## Sr3IrC3P2N in Pm
CAM-B3LYP results
volume: 22.3 Å^3/atom

## La2CuSn6 intermetallic in Amm2, (010) face, film thickness 8.9 Å
DFT (LDA) results
remark: doubtful: it includes the strain energy of another functional's geometry
E_surf: 0.93 J/m2

## MoTa3Si2C6 in P3m1, neutral C monovacancy (site 2 of 6), 48 atoms per supercell
MGGAC results
density of electronic states g(E) within roughly 0.4 eV on either side of the Fermi level: 0.393 states/eV per atom

## beta-MoSi2
optPBE-vdW results
calculated HOMO-LUMO gap: 0.066 eV

## RhIn2 in P4/mmm, Ru substituting for Rh, 1 in 8
DFT-r2SCAN results
ΔE_sub: 0.69 eV

## LaBiO2IBr in Imm2
HSE06+D3 results
median optical transition energy: 7.237 eV
energy of mixing ΔE_mix (reference states: LaBiO2I2 and LaBiO2Br2, both in space group P4mm): 4.521 meV/atom

## cesium ruthenium oxide Cs4RuO4 in C2/m
DFT (LDA) results
remark: doubtful: it includes the strain energy of another functional's geometry
formation enthalpy: -1.57 eV atom⁻¹

## La3Ru2Cu4 intermetallic in C2/m, (110) face, film thickness 7.8 Å
optB88-vdW results
E_surf: 1.32 J/m2

## platinum silver fluoride PtAgF6 in R-3, S at the F position, sublattice concentration 1/24
rev-vdW-DF2 results
density of electronic states g(E) within roughly 0.4 eV on either side of the Fermi level: 0.619 states/eV per atom

## SnZrGe2Si4O16 in Cm
DFT-PBEsol results
conduction-band effective mass: 0.43 m0

## Al2PAs in P-6m2, S at the As position, sublattice concentration 1/9
DFT-PBEsol results
ΔE_sub: -1.40 eV

## Y5RuCu4 intermetallic, (110)-oriented slab, ca. 7 Å thick
HSEsol results
E_vac − E_F: 3.38 eV

## Al3PAs2(10-10) surface in P63mc, film thickness 3.4 Å
HSEsol results
calculated E_g: 3.31 eV

## NaAcPb2S4 in I-4m2
TASK results
hole eff. mass (directional harmonic avg.): 0.385 m0

## Mg2Pt2ZnIn intermetallic in P-4m2
DFT-PBEsol results
volume: 19.6 Å^3/atom

## CaHfIr intermetallic in P4/nmm
PET-OMat-S (machine-learned potential) results
bulk modulus B_0: 68 GPa

## MgRhPdZn intermetallic in F-43m, (110) face, film thickness 6.4 Å
HISS+SOC results
remark: doubtful: it includes the strain energy of another functional's geometry
E_surf: 1.56 J/m2

## IrSrBN in P4/nmm
HISS results
density of electronic states g(E) within roughly 0.4 eV on either side of the Fermi level: 0.264 states/eV per atom

## phi-In2Ag in I4/mcm, Cd at the Ag position, 25% Cd substitution
vdW-DF3-opt1 results
density of electronic states g(E) within roughly 0.4 eV on either side of the Fermi level: 0.394 states/eV per atom

## lanthanum cobalt carbide LaCoC2 in Cc, (010) face, film thickness 5.4 Å
DFT-r2SCAN results
average distance from each atom to its closest neighbor: 1.784 Å
film thickness (nucleus to nucleus): 3.911 Å
shortest interatomic contact: 1.336 Å

## Cd3Zn4Se7 in R3, In substituting for Cd, 1 in 6
DFT-HSE06 results
ΔE_sub: 1.39 eV

## Pb3Cd5S6Te2 in Cm, Se substituting for S (site 2 of 6), 1 in 12
DFT-HSE06 results
calculated largest eigenvalue gap in the neighborhood of the Fermi level: 1.647 eV
calculated HOMO-LUMO gap: 1.647 eV

## barium niobium zinc oxide Ba2Nb13ZnO18 in Fmm2
DFT-PBEsol results
density of electronic states g(E) within roughly 0.4 eV on either side of the Fermi level: 0.315 states/eV per atom

## Y3CuAg2 in P4/mmm
DFT-PBEsol results
elastic tensor component C44: 39.16 GPa
Poisson's ratio (Hill): 0.309
polycrystalline longitudinal elastic wave velocity v_l: 4.196 km/s
transverse sound velocity v_t of the polycrystalline aggregate: 2.206 km/s
Θ_D (elastic): 262.0 K